DFT results

crystal	space group	case	theory	work function φ [eV]
TiRhCu2	No. 139	(100) surface plane, 3.6-Å-thick slab	WC	4.05